Calculated properties

PBEsol+D3(BJ) gives the zinc-blende AlP (110) surface in F-43m (d_slab = 9.7 Å) an electron affinity of 5.0 eV.